{"formula": "wolframite-type WNiO4", "xc": "r2SCAN", "formation energy from the elements [eV per atom]": -1.99, "experiment": "formation enthalpy -270.9 kcal/mol, or -1.958 eV/atom (298 K)"}
{"formula": "NaNd(SeO4)2", "sg": "P-1", "xc": "r2SCAN", "formation energy from the elements [eV per atom]": -1.67}
{"formula": "BaSnGeO5", "sg": "C2/c", "xc": "r2SCAN", "formation energy from the elements [eV per atom]": -2.25}
{"formula": "PrLuO3", "sg": "Pnma", "xc": "r2SCAN", "formation energy from the elements [eV per atom]": -3.71}
{"formula": "Sr2SiS4", "sg": "P21", "xc": "r2SCAN", "formation energy from the elements [eV per atom]": -1.82}
{"formula": "Y3SiS2", "sg": "Immm", "xc": "r2SCAN+rVV10", "formation energy from the elements [eV per atom]": -1.91}
{"formula": "BiNiO4", "sg": "I41md", "xc": "HSE06", "formation energy from the elements [eV per atom]": -0.78}
{"formula": "niobium nitride Nb2N", "sg": "Pnma", "case": "nonmagnetic calculation", "xc": "r2SCAN", "formation energy from the elements [eV per atom]": -0.98, "experiment": "Nb2N (phase not stated): formation enthalpy -59.9 kcal/mol (298 K)"}
{"formula": "yttrium copper antimonide Y12Cu5Sb", "sg": "Immm", "xc": "r2SCAN", "formation energy from the elements [eV per atom]": -0.27}
{"formula": "Cu32N", "sg": "Pm-3m", "case": "no spin", "xc": "r2SCAN", "formation energy from the elements [eV per atom]": 0.06}
{"formula": "Fe5Al4Si", "sg": "C2/m", "xc": "r2SCAN", "formation energy from the elements [eV per atom]": -0.19}
{"formula": "Ga27As25N2", "sg": "P1", "xc": "r2SCAN", "formation energy from the elements [eV per atom]": -0.41}
{"formula": "thallium titanium oxide Tl2Ti2O7", "sg": "Fd-3m", "xc": "r2SCAN", "formation energy from the elements [eV per atom]": -2.09}
{"formula": "half-Heusler SnPtTi", "sg": "F-43m", "xc": "r2SCANh", "formation energy from the elements [eV per atom]": -1.00}
{"formula": "cerium manganese copper arsenide Ce2Mn3Cu9As7", "sg": "P-6", "xc": "r2SCAN", "formation energy from the elements [eV per atom]": -0.47}
{"formula": "Nb-Mo-Ga compound Nb2Mo3Ga3", "sg": "P63/mcm", "xc": "r2SCAN", "formation energy from the elements [eV per atom]": -0.04}
{"formula": "La2ZnBi4", "sg": "P-4m2", "xc": "r2SCAN+rVV10", "formation energy from the elements [eV per atom]": -0.78}
{"formula": "NaBC", "sg": "P63/mmc", "xc": "r2SCAN", "formation energy from the elements [eV per atom]": -0.12}
{"formula": "scandium vanadium nitride Sc8VN6", "sg": "R-3", "xc": "r2SCAN+rVV10", "formation energy from the elements [eV per atom]": -1.70}
{"formula": "TaNaSiO5", "sg": "C2/c", "xc": "r2SCAN", "formation energy from the elements [eV per atom]": -2.97}
{"formula": "Sb4BO16PS2", "sg": "Cm", "case": "nonmagnetic calculation", "xc": "vdW-DF-cx", "formation energy from the elements [eV per atom]": -1.55}
{"formula": "GaNaGe2O6 clinopyroxene", "xc": "r2SCAN+rVV10", "formation energy from the elements [eV per atom]": -2.01}
{"formula": "Mo-Co compound MoCo", "sg": "R-3m", "xc": "r2SCAN", "formation energy from the elements [eV per atom]": 0.10}
{"formula": "TlBO2", "sg": "P41", "xc": "r2SCAN", "formation energy from the elements [eV per atom]": -1.97}
{"formula": "thulium manganese germanide TmMn6Ge6", "sg": "P6/mmm", "xc": "r2SCAN", "formation energy from the elements [eV per atom]": -0.29}
{"formula": "Sc11Cu12YSr12Se36", "sg": "C2/m", "xc": "r2SCAN", "formation energy from the elements [eV per atom]": -1.70}
{"formula": "Cs2SnO3", "sg": "Cmcm", "xc": "HSE06", "formation energy from the elements [eV per atom]": -1.55}
{"formula": "scandium iron arsenide Sc6FeAs2", "sg": "P-62m", "xc": "r2SCAN", "formation energy from the elements [eV per atom]": -0.74}
{"formula": "rhodium sulfide Rh17S15", "sg": "Pm-3m", "xc": "r2SCAN", "formation energy from the elements [eV per atom]": -0.55}
{"formula": "MgAl2Te4", "sg": "R-3m", "xc": "rev-vdW-DF2", "formation energy from the elements [eV per atom]": -0.54}
{"formula": "Nb5Pt3", "sg": "Cmmm", "xc": "r2SCAN", "formation energy from the elements [eV per atom]": -0.51}
{"formula": "Mg3VO4", "sg": "P2/c", "xc": "r2SCAN+U", "formation energy from the elements [eV per atom]": -2.81}